Simulation summary

| Crystal | Space group | Case | Method | Remark | Total magnetic moment per atom [Bohr magnetons per atom] |
|---|---|---|---|---|---|
| MoO₂ | - | (111) slab, thickness ≈ 8 Å | HSE06 | - | 0.7 |
| Eu2RuH6 | Fm-3m | (110) surface, 10.4 Å film | PBEsol | - | 1.6 |
| CdCoOS | - | (100) slab, with a thickness of about 11 Å, orientation given in the ordered crystal's own axes | PBEsol | - | 0.5 |
| FeCoPt₂O₆ | Cmmm | - | PBEsol | - | 0.5 |
| CoPdPt₇ | Fmm2 | - | PBEsol | - | 0.4 |
| ZnReF6 | R-3 | - | vdW-DF-cx+U+SOC | - | 0.4 |
| Mn₃Fe₂Co₂ | R3̄m | (112̄0)-oriented surface, t_film = 3.6 Å | PBEsol | doubtful | 1.4 |
| WCo | R-3m | (11-20) surface, 4.0 Å film | r2SCAN | - | 0.8 |
| Co₄Pt₂Cu | R3̄m | (112̄0)-oriented surface, t_film = 6.5 Å | optB88-vdW | - | 1.1 |
| rhombohedral HoOF | - | (101̄1)-oriented surface, t_film = 9.7 Å | PBEsol | - | 1.3 |
| FeCo₅ | Cmmm | (010)-oriented surface, t_film = 21.0 Å | r2SCAN | - | 2.0 |
| Fe₅Si | P4/mmm | - | HSE06 | - | 2.2 |
| Rb2RuI6 | Fm-3m | - | PBEsol+SOC | - | 0.2 |
| MnPdO₄ | C2/m | ultrathin sheet, 2-layer-thick film | r2SCAN+rVV10 | not the ground state | 0.5 |
| Fe₄CoSi | P4/mmm | (110)-oriented surface, t_film = 7.9 Å | PBEsol | - | 1.7 |
| Rb2RhF6 | P-3m1 | (11-20) surface, 8.8 Å film | PBEsol | - | 0.1 |